First-principles data

Compound; Space group; Method; Formation energy from the elements [eV per atom]; experiment
RbCN; No. 160; WC; -0.20; RbCN (Fm-3m): formation enthalpy -117 kJ/mol (298.15 K)